Simulation summary

Calculations on potassium auride oxide in Pm-3m, No. 221 with PBEsol+D3 yield a theoretical min. direct gap of 0.443 eV.
Calculations on ScKTe2 in R-3m, No. 166 with HSE06 yield a theoretical min. direct gap of 2.243 eV.
Calculations on B3 aluminum monophosphide (+1% strain applied along the [001] axis) with HSE06@PBE yield a theoretical min. direct gap of 4.093 eV. In experiments on unstrained AlP (zincblende, F-43m), the smallest direct gap is 3.62 eV (300 K, excitonic gap, photoluminescence).
Calculations on B4 zinc monoxide (+3.6% isotropic strain within the (0001) plane) with HSE06+D3(BJ) yield a theoretical min. direct gap of 2.507 eV. In the lab, unstrained ZnO (P63mc) shows a band gap of 3.44 eV (0 K, direct).
With HSE06, we obtain for sphalerite-type cadmium(II) selenide a theoretical min. direct gap of 1.232 eV. When it is measured, the band gap is 1.7 eV (zincblende, 300 K).
With GW (G0W0 from PBE), we obtain for rocksalt lithium fluoride a theoretical min. direct gap of 13.82 eV. Measurements on LiF (Fm-3m) find a band gap of 13.7 eV (rock salt, mostly low-temperature values).
Calculations on cubic mercury difluoride (at 1.5 gigapascals) with PBE+SOC yield a theoretical min. direct gap of 0.542 eV.
With HSE06@PBE, we obtain for Na2O in Fm-3m a theoretical min. direct gap of 3.542 eV.